Calculations on the (100) surface of TiMo2Ga2 [P4/mbm] (10.0 Å film) with MACE-MPA-0 (machine-learned potential) yield a specific surface energy of 2.38 J m⁻². Calculations on MgPb2Se3(10-10) [P-3m1] (7.2-Å-thick slab) with HSE06 yield a specific surface energy of 0.37 J m⁻². With HSE12s, we obtain for Ba2Sr8Mg(1 0 0) [C2/m] (8.3-Å-thick slab) (remark: doubtful: it includes the strain energy of another functional's geometry) a specific surface energy of 0.34 J m⁻². Calculations on Ag4Cu3(1 0 0) [C2/m] (9.4-Å-thick slab) with HSE06 (remark: doubtful: it includes the strain energy of another functional's geometry) yield a specific surface energy of 0.96 J m⁻². With r²SCAN, we obtain for Ca2Nb2O7(1 1 0) [C2/m] (5.5-Å-thick slab) a specific surface energy of 0.82 J m⁻². With r²SCAN, we obtain for Sn2Ge3C(11-20) [P3m1] (3.9-Å-thick slab) a specific surface energy of 0.64 J m⁻². Calculations on GaAl2PSb2(1 0 0) [Imm2] (6.3-Å-thick slab) with MS1 (remark: doubtful: it includes the strain energy of another functional's geometry) yield a specific surface energy of 0.68 J m⁻². Calculations on the (110) surface of NbN [I41md] (6.1 Å film) with MACE-MPA-0+D3(BJ) (machine-learned potential) yield a specific surface energy of 3.36 J m⁻². With BEEF-vdW, we obtain for Ga3N2P(1 0 0) [Imm2] (5.1-Å-thick slab) (remark: doubtful: it includes the strain energy of another functional's geometry) a specific surface energy of 1.11 J m⁻². With EAM (force field), we obtain for CoAg2Al2(11-20) [R3m] (5.6-Å-thick slab) a specific surface energy of 1.21 J m⁻². Calculations on Zr5AlPb2(1 0 1) [I4/mcm] (9.9-Å-thick slab) with MACE-MPA-0 (machine-learned potential) yield a specific surface energy of 1.37 J m⁻². Calculations on the (10-10) surface of Cs2BiF6 [P-3m1] (16.8 Å film) with r2SCAN+SOC (remark: doubtful: it includes the strain energy of another functional's geometry) yield a specific surface energy of 0.17 J m⁻².